First-principles data

With binary-encounter-Bethe (BEB) theory on Hartree-Fock orbitals with an ωB97M-V threshold, we obtain for gaseous SiMe(OH) (name: hydroxo(methyl)silicon) (remark: not checked against measurements) a total electron-impact ionization cross section at 70 eV of 8.10 Å², a total electron-impact ionization cross section at 100 eV of 7.80 Å², a total electron-impact ionization cross section at 200 eV of 6.12 Å², a total electron-impact ionization cross section at 500 eV of 3.56 Å² and a total electron-impact ionization cross section at 1000 eV of 2.15 Å².

Calculations on polar o-ZrO2 with 6.25% of the cations replaced by Er and 1.56% of the O sites left vacant as compensation (zero external stress, single Zr30Er2O63 SQS cell, concerted ferroelectric switching via tetragonal geometry) with DFT-r2SCAN (remark: not checked against measurements) yield a switching barrier of 30.5 meV per formula unit, an energy of the reversed state relative to the start, with the dopants left in place of 12.3 meV per formula unit and a spontaneous polarization (half the charge switched along c) of 46.6 μC/cm².

With DFT-r2SCAN, we obtain for V_O in amorphous In-Ga-Zn-O (In:Ga:Zn = 5:1:3 at. ratio) (number of atoms: 168, sample index: 1) (remark: a learned potential made the glass; not checked against measurements) a mean energy over all O sites, relative to the most stable form found (charge +2, each only locally relaxed) of 1.46 eV and a standard deviation of the energy over all O sites (charge +2, each only locally relaxed) of 0.72 eV.

With rev-vdW-DF2, we obtain for the reaction OH* → H* + O* on Mo/Si-terminated tetragonal MoSi2(110) (remark: this method missed its lab check) an activation barrier from the adsorbed reactant of 0.74 eV.

With transition-state theory on r2SCAN+rVV10, we obtain for the reaction MoO2Cl2 → MoO2Cl* + Cl* at a full inhibitor layer of butyltrihydroxysilane (bound by Si(nBu)(OH)3 → SiC4H11O3* + ½ H2; 5.6 per nm²) on bare TiN(100) (1.78 nm² cell, gas at 10 Pa) (remark: not checked against measurements; from a constrained structure, not a true saddle; its electronic state is in doubt; the final products' energy is unknown; with estimated vibrations) a log10 of the net rate per site in s⁻¹, ignoring competing reactions (250 °C) of -51.8, a log10 of the net rate per site in s⁻¹, ignoring competing reactions (400 °C) of -40.7 and a log10 of the net rate per site in s⁻¹, ignoring competing reactions (550 °C) of -33.7.

Calculations on substitutional Ge at the Al site 4.3 Å below the Al/Rh-terminated RhAl(110) surface with BEEF-vdW on rescaled rev-vdW-DF2 geometries (remark: the same calculation in rev-vdW-DF2 missed its lab check on pure metals) yield a substitution energy (Ge taken from solid Ge, Al returned to solid Al) of 1.60 eV.

With r2SCAN on HSE06 geometries, we obtain for a C substitutional on O paired with a Ge substitutional on Si in quartz (SiO2) (P3_221) (charge -1, spin 1/2, about C1 symmetry, nucleus: O with 1 Si at 1.59 Å and 1 Ge at 1.78 Å, 3.01 Å from the atom with the most spin) (remark: in a test radical the isotropic part was over 25% off the all-electron value) an isotropic ¹⁷O hyperfine coupling a of -16.7 MHz and an axial ¹⁷O hyperfine coupling b (A∥ = a + 2b) of -3.52 MHz.

Calculations on the transition state of the gas-phase abstraction Ru(PhEt)(chd) + OH → Ru(cyclo[C(CH2CH2)CHCHCHCHCH])(chd) + H2O (doublet path; PhEt: ethylbenzene, chd: 1,3-cyclohexadiene) with ωB97X-D3(BJ) yield a C-H distance (breaking bond) of 1.22 Å, a C-H Mayer bond order (breaking bond) of 0.68, a O-H distance (forming bond) of 1.31 Å and a O-H Mayer bond order (forming bond) of 0.39.

With DFT-r2SCAN, we obtain for a Cu substitutional on Zr in ferroelectric orthorhombic ZrO2 (remark: the spin is unsure) a unpaired electrons (charge +4) of 1, a unpaired electrons (charge +3) of 0.0, a unpaired electrons (charge +1) of 2, a unpaired electrons (charge -1) of 2, a unpaired electrons (charge -2) of 1 and a unpaired electrons (charge -3) of 0.0.

Calculations on the reaction SiHCl* → SiCl* + H* (decomposition of an adsorbed fragment; the group's H moves to a surface Si atom that is two bonds from its site) bridging the two atoms of one dimer (Si and Si) on otherwise clean Si(001)-2×1 (2.36 nm² cell) with RPBE//r2SCAN+rVV10 (remark: r2SCAN+rVV10 missed its lab check on barriers; the path was followed in a higher electronic state) yield an activation barrier of 0.89 eV and a reverse barrier of 0.83 eV.

With DFT-PBEsol, we obtain for Ru at the Σ13 (510)[001] symmetric tilt grain boundary in fcc Cu (one impurity atom per 0.98 nm²) (remark: only its sign in r2SCAN was checked against measurements) a Rice-Wang change in the work of separation per solute atom (negative if embrittling) (solute left where the cleavage finds it) of 0.93 eV.

With HISS, we obtain for a vanadium substitutional on Si in beta-Si3N4 (P6_3/m) (overall spin moment 2 μB when the defect charge is -1, 3 μB when it is -2) (remark: this method missed its lab check) a transition level above valence band (-1/-2) of 5.50 eV and a transition level below conduction band (-1/-2) of 1.12 eV.

Calculations on polar Pca2₁ HfO2 with cation-site fractions of 3.12% Y and 3.12% Ta (no applied stress, one quasirandom Hf30YTaO64 supercell, single-domain homogeneous reversal, Pbcm-mediated, O crossing from one side of the cation planes to the other) with DFT-r2SCAN (remark: the same calculation in r2SCAN+rVV10 missed its lab check; real films switch at far lower fields) yield an intrinsic coercive field from the path's steepest slope (forward) of 19.3 MV/cm and an intrinsic coercive field from the path's steepest slope (backward) of 19.7 MV/cm.

Calculations on the gas-phase reaction ZnHF → ZnF + H with r2SCAN-D4//PBE0-D3(BJ) yield a bond dissociation enthalpy at 298 K of 335.6 kJ/mol.

Calculations on gaseous GaMe(nBu)⁻ (singlet, anion of: butyl(methyl)gallium) with ωB97X-D3(BJ) yield a Ga-C distance (center to ligand) of 2.093 Å and a C-Ga-C angle of 95 degrees.

Calculations on the Ni vacancy on Ni/Si-terminated fluorite NiSi2(110) (unreconstructed surface) with r2SCAN + transition-state theory with r2SCAN vibrations (remark: this method missed its lab check on pure metals' adatoms; its lowest form is Si vacancy plus Si on Ni's site; a lower path may exist; this ideal face wouldn't be stable in equilibrium) yield a log10 of the defect's own diffusion coefficient in cm²/s at 300 °C (along [-110]) of -14.5.

Calculations on aqueous [Cu(HPO4)(H2O)4] (square pyramidal, doublet, ligand bound by 1 phosphoryl O, protonated at phosphoryl O; ligand, in any protonation state: phosphate) with ωB97M-V/SMD//B3LYP-D4 with no outer waters yield a HOMO energy of -9.799 eV, a LUMO energy (may be a diffuse state) of -0.738 eV, a continuum solvation energy of -274.6 kJ/mol and a dipole moment of 19.86 D.

Calculations on the reaction O-H* + MoF6 → O-MoF5* + HF on amorphous Ta2O5 surface with an OH density of 4.7 nm⁻² (1.27 nm² periodic slab, gas held at 10 Pa) with transition-state theory on ωB97M-V//r2SCAN+rVV10 (remark: r2SCAN+rVV10 missed its lab check on sticking probabilities; a lower path may exist; a proton moves first, over the path's highest saddle; includes a surface proton's move; one patch of a glass that a learned potential made; other bonds change too; the slab has a lower form) yield a log10 of the net rate per site in s⁻¹, ignoring competing reactions (150 °C) of 4.2, a log10 of the net rate per site in s⁻¹, ignoring competing reactions (250 °C) of 4.2, a log10 of the net rate per site in s⁻¹, ignoring competing reactions (350 °C) of 3.9 and a log10 of the net rate per site in s⁻¹, ignoring competing reactions (450 °C) of 3.5.

Calculations on the aqueous cleavage of the Si-N bond of Si(NH2)2(OH)-NHSiH3 (a cluster model of silicon nitride) by HF2⁻ (3 further explicit waters, etchant at 1 mol/L, associative path) with ωB97M-V/C-PCM//B3LYP-D4 (remark: this method missed its lab check) yield a Gibbs energy of the reactant complex relative to the separated reactants (25 °C) of 23.3 kJ/mol, a Gibbs energy of the first transition state relative to the separated reactants (Si-F forms, 25 °C) of 52.6 kJ/mol, a Gibbs energy of the first intermediate relative to the separated reactants (adduct, 25 °C) of -19.8 kJ/mol, a Gibbs energy of the second intermediate relative to the separated reactants (adduct, 25 °C) of 56.9 kJ/mol, a Gibbs energy of the third intermediate relative to the separated reactants (adduct, 25 °C) of 19.1 kJ/mol and a Gibbs energy of the product complex relative to the separated reactants (25 °C) of -35.0 kJ/mol.

Calculations on CsCl-type YCu (relaxed using the r2SCAN functional) with HSE06 + Boltzmann transport with a constant mean free path (remark: not checked against measurements) yield a transverse orbital magnetoresistance Δρ/ρ (averaged over three axes, with field times mean free path at 100 T nm) of 0.36 %, a transverse orbital magnetoresistance Δρ/ρ (averaged over three axes, with field times mean free path at 1000 T nm) of 16 %, a longitudinal orbital magnetoresistance Δρ/ρ (averaged over three axes, with field times mean free path at 100 T nm) of 0.072 % and a longitudinal orbital magnetoresistance Δρ/ρ (averaged over three axes, with field times mean free path at 1000 T nm) of 1.8 %.

With r2SCAN ΔSCF, we obtain for a Ga atom (neighbours O at 1.80, 1.83, 1.85 and 1.86 Å; nearest metal Zn at 2.89 Å) in gallium zinc oxide (amorphous, 1 Ga per 1 Zn) (pristine, quenched model 1) (remark: not checked against measurements; a learned potential made the glass) a core-level Ga 2p binding-energy shift (relative to its element's mean in the defect-free film) of -0.38 eV.

With transition-state theory on HSE06-D3(BJ)//r2SCAN+rVV10, we obtain for trimethylaluminium adsorbed on amorphous Al2O3 surface with an OH density of 7.2 nm⁻² (1.11 nm² periodic slab, gas held at 10 Pa) (remark: not checked against measurements; includes a surface proton's move; one patch of a glass that a learned potential made; the slab has a lower form) a log10 of the equilibrium fractional coverage by the intact molecule, ignoring reactions (250 °C) of 0.0.

With DD-PBE0, we obtain for one added water molecule (whole or as two hydroxyls) in amorphous In-Ga oxide (In:Ga = 2:1) (at a site beside a void where it rests at charge 0 as two hydroxyls, with O bonded to In at 2.12 Å, In at 2.27 Å, In at 2.50 Å, and O bonded to Ga at 1.99 Å, In at 2.12 Å, Fermi level at the conduction band minimum, against water vapour) (remark: a learned potential made the glass; not checked against measurements, and a related check on crystals missed; without dispersion; one site in one model) a formation energy (charge 0) of -1.15 eV.

Calculations on the reaction B-O + NH3 → B-NH2 + H-O of one molecule with one B-O bond in borosilicate glass with four B to 15 Si (modelled as Si30B8O72) (at one 1.36 Å bond picked for a low transition state, with the attacked B bonded to 3 O, and the leaving O to 1 B and 1 Si at an angle of 141° to the bond) with r2SCAN on r2SCAN+rVV10 geometries (remark: barely checked against measurements; the glass is a bond-switching model; probably about 0.2 eV too low, to judge by coupled cluster on molecules) yield a transition-state energy (relative to the free gas and the empty glass) of 0.52 eV and an activation barrier (from the molecule's lowest state beside the bond) of 1.35 eV.

Calculations on non-polar orthorhombic (Pbcn) HfO2 with Zr on 50% of the cation sites, with the dopants filling adjacent cation planes in turn, normal to the polar phase's a axis (Hf16Zr16O64 periodic cell, no epitaxial constraint, relaxed lattice) with DFT (LDA) yield a shortest edge of the pseudocubic cell of 4.941 Å, a middle edge of the pseudocubic cell of 5.136 Å and a longest edge of the pseudocubic cell of 5.594 Å.

Calculations on the gas-phase reaction ZrCl3(NMe2) → ZrHCl3 + MeN=CH2 with transition-state theory on PBE0-D3(BJ) (remark: not checked against measurements; the saddle lies below the separated products) yield a log10 of the high-pressure rate constant in s⁻¹ (200 °C) of -8.7, a log10 of the high-pressure rate constant in s⁻¹ (300 °C) of -4.6 and a log10 of the high-pressure rate constant in s⁻¹ (400 °C) of -1.9.

With ωB97M-V//ωB97X-D3(BJ), we obtain for the gas-phase dissociative electron attachment e⁻ + ZrF2(NMe2) → ZrF(NMe2) + F⁻ (remark: not checked against measurements; a ground state's spin is unsure) a thermochemical threshold energy at 0 K of 3.73 eV.

Calculations on AlHI2 adsorbed on Al-terminated Al3Ti(110) with detailed balance with unit sticking on rev-vdW-DF2 (remark: this method missed its lab check on binding energies) yield a log10 of the desorption rate constant in s⁻¹ (200 °C) of -6.5, a log10 of the desorption rate constant in s⁻¹ (300 °C) of -2.4 and a log10 of the desorption rate constant in s⁻¹ (400 °C) of 0.5.

With DFT-PBEsol, we obtain for polar orthorhombic (Pca21) Hf0.5Zr0.5O2 ((001) epitaxial film, biaxial strain of +1%, alloy modelled by one Hf16Zr16O64 SQS, spatially uniform switching where the spacer layers turn polar and the polar layers turn into spacers) (remark: not checked against measurements) a spontaneous polarization (half the charge switched along c) of 51.0 μC/cm².

Calculations on a Cl atom (bonded to Ta) of intact adsorbed TaCl5 on bare RuAl(110) (coverage 1.00 per nm²) with PBEsol ΔSCF on r2SCAN+rVV10 geometries (remark: its lab check passed, but had no case like this; at best metastable, as a reacted form is lower; a charge-transfer final state, so the main line may lie higher) yield a core-level Cl 2p3/2 binding energy (from the Fermi level, calibrated to one measured line) of 197.74 eV.

Calculations on the reaction Ti(NMe2)4 → Ti(NMe2)3* + NMe2* (Ti(NMe2)4 = tetrakis(dimethylamido)titanium) on clean molybdenum (110) surface (1.12 nm² surface unit cell) with RPBE//r2SCAN+rVV10 (remark: not checked against measurements) yield a reaction energy (from the separated reactants to the adsorbed products) of 0.37 eV.

With PBEsol on r2SCAN geometries, we obtain for [100](010) slip in WSi2 (I4/mmm) (slip between atomic layers separated by 1.61 Å) (remark: not checked against measurements) a unstable stacking fault energy (relaxed only along the normal) of 2479 mJ/m².